Calculated properties

Sc2InGaO6 in R3, rhombohedral, neutral Sc vacancy (VSc) (site 2 of 2), 40-atom cell
functional: DFT-r2SCAN
mean outward relaxation of the nearest neighbours around the defect: 0.180 Å
displacement d_max of the most displaced host atom: 0.259 Å

Y2SnN in R-3m, rhombohedral, neutral Sn vacancy (VSn), 28-atom cell
functional: DFT-r2SCAN
mean outward relaxation of the nearest neighbours around the defect: -0.074 Å
displacement d_max of the most displaced host atom: 0.181 Å